First-principles data

* Rb3NaW2O8 in P-3m1, Mo substituting for W, 1 in 6: DFT-PBEsol calculated largest E<sub>g</sub> near the Fermi energy 4.743 eV, calculated highest occupied to lowest unoccupied eigenvalue gap 4.743 eV